| Formula | Space group | Theory | Formation energy [eV per atom] |
|---|---|---|---|
| Cs5NiAs2 | Cmcm | r²SCAN+rVV10 | -0.39 |
| LaRuH5 | P21/m | r2SCAN meta-GGA | -0.51 |